First-principles data

r2SCAN+rVV10 run on Ag2GeSeTe2 (Cm, no. 8), B_Ge center, 1 in every 6 substituted finished: substitutional energy = 0.97 eV
HSE06 run on CsHS2O7 (P-1), P substituting for O (site 7 of 7), 1 in 28 finished: computed widest band gap in the vicinity of the Fermi level = 2.894 eV, computed E_LUMO − E_HOMO = 2.894 eV, total spin magnetic moment of the cell = 1 μB, maximum spin magnetic moment on a single atom = 0.455 μB
r²SCAN run on Ti5Se4 (I4/m), B substituting for Se, 1 in 12 finished: lattice parameter a = 9.660 Å, c-axis length = 3.498 Å, average distance from the impurity site to the 6 nearest atoms = 2.291 Å, change in average atomic volume = -0.364 %
PET-MAD-S 1.6 (machine-learned potential) run on potassium sodium cadmium fluoride K2NaCdF6 (I4/m, no. 87), neutral H_i center, supercell size: 30 atoms, reference: pure elements finished: formation energy = -3.06 eV
r²SCAN run on francium magnesium sulfide Fr2MgS2 (Ibam, no. 72) finished: average electron effective mass = 0.26 m_0
r²SCAN run on BaNi3Zn2 intermetallic (P6/mmm, no. 191), Ga_Zn center, 25% Ga doping finished: lattice parameter a = 5.455 Å, c-axis length = 3.786 Å, average distance from the impurity site to the 6 nearest atoms = 2.446 Å, change in average atomic volume = 0.495 %
LDA run on SrCaMgPAs (Cmc21, no. 36), neutral V_Sr center, supercell size: 60 atoms, reference: pure elements (remark: doubtful: it includes the strain energy of another functional's geometry) finished: formation energy = 5.16 eV
TASK run on Ga2Al4N3P3 (Cm), neutral Al vacancy (site 4 of 4), 48-atom cell finished: computed widest band gap in the vicinity of the Fermi level = 1.364 eV, computed E_LUMO − E_HOMO = 0.000 eV